| Formula | Symmetry | Theory | Remark | Result |
|---|---|---|---|---|
| InAl₃BiAs₃ | Pm | AM05 | doubtful: it includes the strain energy of another functional's geometry | energy of formation -0.2 eV per atom |
| Cs₄CuAu₂Ag | Pmm2 | MACE-MPA-0 (machine-learned potential) | - | energy of formation -0.1 eV per atom |
| LiSbAs₂ | I4̄2d | MACE-MPA-0 (machine-learned potential) | - | lowest optical phonon at the zone centre (negative if imaginary) 39.14 cm⁻¹ |
| NbVRh4Sn2 | Cmmm | HSE06 | not the ground state | volume 16 Å³ per atom |